TbSb in Fm-3m; r2SCAN+rVV10; mean Bader basin volume V$_{Bader}$ of Tb 18.6 Å³; mean Bader basin volume V$_{Bader}$ of Sb 40.5 Å³
MnRhSe$_4$ in P2/m; r2SCAN+rVV10; formation energy per atom -0.56 eV/atom
CsI$_6$Tl$_2$Y in R3; r2SCAN+rVV10; number of electrons in occupied 5p states per Cs atom 6.0; centroid of the occupied Cs 5p PDOS (E$_{VBM}$ = 0) -7.77 eV; number of electrons in occupied 6s states per Tl atom 2.0; centroid of the occupied Tl 6s PDOS (E$_{VBM}$ = 0) -3.96 eV; number of electrons in occupied 6p states per Tl atom 1.0; number of electrons in occupied 4d states per Y atom 1.7
Pd$_8$Se in P-62m; r²SCAN; real part of the dielectric function at 633 nm -11; imaginary permittivity ε″ at 633 nm 20